compound  space group  case  functional  result
Cs$_{2}$LiInCl$_{6}$  Fm$\bar{3}$m, No. 225  O substitutional on Cl, 8.33% O-doped  HSE06@PBE  calculated HOMO-LUMO energy gap ΔE$_{HL}$ 2.614 eV; total magnetization of the cell 1 Bohr magnetons; largest atomic spin magnetic moment 0.491 Bohr magnetons
In4GaAs5  Imm2  Sn substituting for As (next to 4 In), 20% Sn  DFT (PBE)  calculated HOMO-LUMO energy gap ΔE$_{HL}$ 0.000 eV
B2AsSb  R3m  S substituting for As, 25% S  DFT (PBE)  calculated HOMO-LUMO energy gap ΔE$_{HL}$ 0.000 eV
Ge3SSeTe  Cm  neutral tellurium interstitial, under -1.5% of biaxial strain in the (11-20) plane, 24-atom cell  DFT (PBEsol)  calculated HOMO-LUMO energy gap ΔE$_{HL}$ 0.189 eV